RPBE run on Sn solutes at the symmetric Σ11 (113)[11̄0] tilt boundary in fcc Rh, segregant areal density 1.19 nm^-2 (remark: the same calculation in r2SCAN missed its lab check) finished: minimum segregation energy over all sites, relative to the most stable bulk Rh site (negative if bound) = -0.27 eV